Calculated properties

rev-vdW-DF2 run on Ir(CH3C(O)CHC(CH2)O)(CO)2 on Ir(100) finished: shortest Ir_ads–Ir_surf distance = 2.64 Å, nearest-neighbour C_ads–Ir_surf distance = 2.01 Å, nearest-neighbour O_ads–Ir_surf distance = 2.17 Å, r_max(C–C), adsorbate-internal bonds = 1.50 Å, largest C-O bond length inside the adsorbate = 1.34 Å, intramolecular Ir–O bond length of the adsorbed species = 2.18 Å